C (Fd-3m), Li on C's site / HSE06 hybrid DFT / nearest-neighbor Li-C distance (charge state -2): 1.69 Å / Li dopant offset from the lattice site at q = -2: 0.13 Å / nearest-neighbor Li-C distance (charge state -3): 1.71 Å / Li dopant offset from the lattice site at q = -3: 0.01 Å
4H-SiC (P6_3mc, no. 186), lithium substituting for silicon (Li_Si), at the 2a Wyckoff position with 4 C nearest neighbours, average distance 1.88 Å / DD-RSH-CAM / nearest-neighbor Li-C distance (charge state -2): 2.00 Å / Li dopant offset from the lattice site at q = -2: 0.11 Å / nearest-neighbor Li-C distance (charge state -3): 2.04 Å / Li dopant offset from the lattice site at q = -3: 0.01 Å